At the r2SCAN+rVV10 level, Y2Co2SiGe (Imma) (remark: doubtful: the cells may be in different spin or electronic states, so their differences needn't come from the stated change) shows a ΔH_mix relative to YCoSi (P4/nmm) and YCoGe (P4/nmm) of 5.656 meV per atom.